At the HISS level, GaInMn₂ in No. 123 (remark: without LO-TO splitting) shows a highest Γ-point phonon frequency of 185 1/cm.
At the DFT-LDA level, GaSiSb in No. 164 (at the lattice parameters of GaGeSb) (remark: without LO-TO splitting) shows a highest Γ-point phonon frequency of 393 1/cm.
According to r²SCAN, InAl4As2Sb3 in Cm (remark: without LO-TO splitting) has a highest Γ-point phonon frequency of 343 1/cm.
According to GGA-PBEsol, RuB in P-6m2 (-2% biaxial strain in the (10-10) plane) (remark: without LO-TO splitting) has a highest Γ-point phonon frequency of 595 1/cm.
At the HSE level, GaIn₃N₃Sb in No. 25 (remark: without LO-TO splitting) shows a highest Γ-point phonon frequency of 603 1/cm.
According to r²SCAN, SnSi₃ in No. 166 (biaxially strained by -1.5% in the (0001) plane) (remark: without LO-TO splitting) has a highest Γ-point phonon frequency of 493 1/cm.
At the DFT-LDA level, NiIrW₂ in No. 25 (remark: without LO-TO splitting) shows a highest Γ-point phonon frequency of 231 1/cm.
According to r²SCAN, Pd₂ZrSr in No. 123 (-1.5% biaxial (001) strain at constant perpendicular cell length) (remark: without LO-TO splitting) has a highest Γ-point phonon frequency of 183 1/cm.
According to PET-OMAD-S (machine-learned potential), SnSi₇C₈ in No. 216 (remark: without LO-TO splitting) has a highest Γ-point phonon frequency of 817 1/cm.
According to r²SCAN, tetragonal yttrium dicarbide (remark: without LO-TO splitting) has a highest Γ-point phonon frequency of 1680 1/cm.
At the r²SCAN level, NiPdGe in No. 129 (remark: without LO-TO splitting) shows a highest Γ-point phonon frequency of 290 1/cm.
At the r²SCAN level, Pb₂Si₃C₄Ge in No. 119 (at the lattice parameters of Sn₂Si₃C₄Ge) (remark: without LO-TO splitting) shows a highest Γ-point phonon frequency of 710 1/cm.